At the r2SCAN level, a P_S center (site 1 of 7) in monoclinic Mg2 S7 Se1 Zn6 (Pm) (on 1 of 14 sublattice sites) (remark: doubtful) shows a net μ_spin per cell of 0.333 Bohr magnetons and a largest single-site spin moment (m_max) of 0.137 Bohr magnetons.
According to PBEsol, the (010) face of orthorhombic MgCd2Se3 (magnesium cadmium selenide) (Imm2) (19.2 Å thin film) has an electron affinity (EA) of 4.59 eV.
At the PET-OMat-S (machine-learned potential) level, a Ni_Pd center (12-fold site) in tetragonal YPd5Si (yttrium palladium silicide) (P4/mmm) (on 1 of 20 sublattice sites) shows an energy of substitution of 1.02 eV.
According to r2SCAN+D3(BJ), a 2D sheet of orthorhombic S1 Se1 Zr1 (Pmn2_1) (1 monolayer) has a cleavage energy E_cl of 0.32 J/m².
At the vdW-DF-C09 level, the (001) face of orthorhombic Y6Rh5Ga intermetallic (Immm) (21.7 Å thin film) (remark: doubtful: it includes the strain energy of another functional's geometry) shows a surface formation energy of 1.61 J/m².
According to HSE06, Sc4Cu3Ag3 (Amm2) has a calculated VBM–CBM gap of 0.00 eV.
According to r2SCAN+D3(BJ), a v_Te⁰ center in monoclinic As2 La4 Sb1 Te1 (P2/m) (32 atoms per supercell) has a near-Fermi-level density of states (DOS, window half-width ≈ 0.4 eV) of 0.406 states/eV per atom.
According to HISS, Cr2GaC MAX phase (P6_3/mmc) has a near-Fermi-level density of states (DOS, window half-width ≈ 0.4 eV) of 0.263 states/eV per atom.
According to r2SCAN, the (001) face of monoclinic YAgSnTe3 (yttrium silver tin telluride) (P2_1/m) (9.4 Å thin film) has an IP of 5.29 eV.
At the r2SCAN+D3(BJ)+SOC level, monoclinic Sb1 Sc4 Te3 (C2/m) shows a near-Fermi-level density of states (DOS, window half-width ≈ 0.4 eV) of 0.685 states/eV per atom.
At the LDA level, B1 PbTe shows a calculated largest eigenvalue gap in the neighborhood of the Fermi level of 0.701 eV and a calculated E_gap (HOMO-LUMO) of 0.701 eV. Measurements on it find a band gap of 0.31 eV (rock salt, 300 K).
According to r2SCAN, a Ca_i⁰ center in orthorhombic CaNiGa4 intermetallic (Pmma) (24-atom supercell, elemental reference states) (remark: doubtful: it includes the strain energy of another functional's geometry) has a defect formation enthalpy ΔH_f of 3.87 eV.